Ti3WRu2 (P4/mmm) by BLYP → density of states N(E) averaged over approximately EF ± 0.2 eV 0.668 states/eV per atom
Sc2AgIn (Fm-3m) by AM05 → density of states N(E) averaged over approximately EF ± 0.2 eV 1.008 states/eV per atom, average Fermi velocity 2.244 10⁵ m/s
CaCd5 (P6/mmm) by r2SCAN+SOC → density of states N(E) averaged over approximately EF ± 0.2 eV 0.355 states/eV per atom
orthorhombic Rh-Pt-Cu compound RhPt2Cu (Pmmm, No. 47), on the lattice of CoPt2Cu by DFT-PBEsol → density of states N(E) averaged over approximately EF ± 0.2 eV 1.271 states/eV per atom, average Fermi velocity 2.773 10⁵ m/s
tetragonal silver manganese tin selenide (Ag2MnSnSe4) (I-42m, No. 121) by PBEsol+SOC → density of states N(E) averaged over approximately EF ± 0.2 eV 0.092 states/eV per atom, highest spin moment of any atom 4.191 μB, largest magnitude of the atomic orbital moment μL 0.016 μB
tetragonal Ti-Rh compound Ti2Rh (I4/mmm, No. 139), -0.5% biaxial strain in the (100) plane by DFT-PBEsol → density of states N(E) averaged over approximately EF ± 0.2 eV 0.479 states/eV per atom, average Fermi velocity 4.068 10⁵ m/s, strain energy 0.706 meV/atom, average in-plane stress (tensile positive) -1.492 GPa
orthorhombic Nb2AlSiGe (Imm2, No. 44) by optPBE-vdW → density of states N(E) averaged over approximately EF ± 0.2 eV 0.489 states/eV per atom
rhombohedral palladium nickel oxide (PdNiO2) (R-3m, No. 166) by DFT-HSE06 (remark: doubtful: the run may have ended in a false, metastable or unconverged electronic or spin state) → density of states N(E) averaged over approximately EF ± 0.2 eV 0.454 states/eV per atom, average Fermi velocity 3.685 10⁵ m/s
CdSnSeTe (R-3m) by TASK → density of states N(E) averaged over approximately EF ± 0.2 eV 0.027 states/eV per atom
tetragonal Sc-In-Al compound ScIn2Al (P4/mmm, No. 123), on the lattice of YIn2Al by rVV10 → density of states N(E) averaged over approximately EF ± 0.2 eV 0.528 states/eV per atom
rhombohedral lutetium lead bromide (Lu2PbBr2) (R-3m, No. 166), on the lattice of Lu2PbCl2 by r2SCAN+D3(BJ) → density of states N(E) averaged over approximately EF ± 0.2 eV 0.129 states/eV per atom
cubic tetranickel nitride, +2.4% biaxial strain in the (001) plane, other dimensions held by MS-B86bl (remark: doubtful: the cells may be in different spin or electronic states, so their differences needn't come from the stated change) → density of states N(E) averaged over approximately EF ± 0.2 eV 1.366 states/eV per atom, spin polarization near EF -54.01 %, highest spin moment of any atom 0.828 μB
AgZr3 (I4/mmm) by r2SCAN+rVV10 → density of states N(E) averaged over approximately EF ± 0.2 eV 1.153 states/eV per atom, average Fermi velocity 2.888 10⁵ m/s
infinite-layer CaCuO2, +2% uniaxial strain along [100] by PBEsol+D3(BJ) → density of states N(E) averaged over approximately EF ± 0.2 eV 0.180 states/eV per atom, average Fermi velocity 6.589 10⁵ m/s
hexagonal scandium titanium nitride (ScTiN) (P-6m2, No. 187) by HSE12s → density of states N(E) averaged over approximately EF ± 0.2 eV 0.281 states/eV per atom, G_VRH 97.61 GPa, Young's modulus E in the Hill approximation 238.9 GPa, C11 340.5 GPa, C12 90.38 GPa, C13 37.46 GPa
Al3InSe4 (Pm-3m), +1.6% uniaxial strain along [110] by DFT-PBEsol (remark: doubtful) → density of states N(E) averaged over approximately EF ± 0.2 eV 0.490 states/eV per atom